| formula | symmetry | functional | remark | result |
|---|---|---|---|---|
| Cr(SO4)2 | C2/m | r2SCAN+U+rVV10 | In frozen waves, with the same functional and other k-points, the mode nearest to the one at 76 cm⁻¹ lies at 92, so that frequency is doubtful; In frozen waves, with the same functional and other k-points, the mode nearest to the one at 1591 cm⁻¹ lies at 1324, so that frequency is doubtful | percent change of axes for 1 percent of volume (a) 0.42; percent change of axes for 1 percent of volume (b) 0.53; percent change of axes for 1 percent of volume (c) 0.04 |
| Y3PN5 | I4/mcm | DFT-r2SCAN | - | percent change of axes for 1 percent of volume (a) 0.38; percent change of axes for 1 percent of volume (c) 0.23 |
| PbMgF6 | R-3 | DFT-r2SCAN | - | percent change of axes for 1 percent of volume (a) 0.54; percent change of axes for 1 percent of volume (c) -0.07 |
| Y5Si4 | Pnma | DFT-r2SCAN | - | percent change of axes for 1 percent of volume (a) 0.42; percent change of axes for 1 percent of volume (b) 0.33; percent change of axes for 1 percent of volume (c) 0.26 |
| TaNiP | Pnma | DFT-r2SCAN | - | percent change of axes for 1 percent of volume (a) 0.34; percent change of axes for 1 percent of volume (b) 0.28; percent change of axes for 1 percent of volume (c) 0.38 |
| ZnSO4 | Pnma | DFT-r2SCAN | - | percent change of axes for 1 percent of volume (a) 0.13; percent change of axes for 1 percent of volume (b) 0.49; percent change of axes for 1 percent of volume (c) 0.38 |
| SrSi7P10 | P1 | DFT-r2SCAN | - | percent change of axes for 1 percent of volume (a) 0.28; percent change of axes for 1 percent of volume (b) 0.34; percent change of axes for 1 percent of volume (c) 0.38 |
| Ba3CaRu2O9 | P-3m1 | DFT-r2SCAN | - | percent change of axes for 1 percent of volume (a) 0.31; percent change of axes for 1 percent of volume (c) 0.38 |
| P4ON6 | Pnnm | DFT-r2SCAN | - | percent change of axes for 1 percent of volume (a) 0.61; percent change of axes for 1 percent of volume (b) 0.26; percent change of axes for 1 percent of volume (c) 0.13 |
| Zr8C5N3 | R-3m | DFT-r2SCAN | - | percent change of axes for 1 percent of volume (a) 0.33; percent change of axes for 1 percent of volume (c) 0.33 |
| Zr3Fe2Si3 | Cmcm | DFT-r2SCAN | - | percent change of axes for 1 percent of volume (a) 0.28; percent change of axes for 1 percent of volume (b) 0.39; percent change of axes for 1 percent of volume (c) 0.33 |
| Mg4In2N | I41/amd | DFT-r2SCAN | - | percent change of axes for 1 percent of volume (a) 0.32; percent change of axes for 1 percent of volume (c) 0.36 |
| anti-CdCl2-type Y2C | - | r2SCAN+rVV10 | - | percent change of axes for 1 percent of volume (a) 0.27; percent change of axes for 1 percent of volume (c) 0.46 |
| 6R-PbI2 | R-3m | r2SCAN+rVV10 | - | percent change of axes for 1 percent of volume (a) 0.27; percent change of axes for 1 percent of volume (c) 0.47 |
| AgBO2 | I-42d | DFT-r2SCAN | - | percent change of axes for 1 percent of volume (a) 0.30; percent change of axes for 1 percent of volume (c) 0.40 |
| AgPb4O4Cl | P4/n | r2SCAN+rVV10 | - | percent change of axes for 1 percent of volume (a) 0.25; percent change of axes for 1 percent of volume (c) 0.51 |